First-principles data

bare RuAl(110), surface Ru atom (bonded to 6 Al and 4 Ru, and to C and O of the adsorbate; 0.1 Å above the adsorbate-free surface's top heavy atom) beside intact adsorbed HCHO, coverage 1.00 per nm² / r2SCAN ΔSCF on r2SCAN+rVV10 geometries (remark: its lab check passed, but had no case like this) / Ru 3d5/2 core-level shift with respect to the substrate line: 0.31 eV / Ru 3d5/2 initial-state shift vs. the substrate line: 0.38 eV / relaxation contribution to the Ru 3d5/2 chemical shift with respect to the substrate peak: -0.07 eV